Y₅InAl₂ (Fmmm, orthorhombic) was studied in r²SCAN, where its unit-cell edge length a equals 11.13 Å, its unit cell dimension b equals 11.13 Å and its unit-cell parameter c equals 14.39 Å.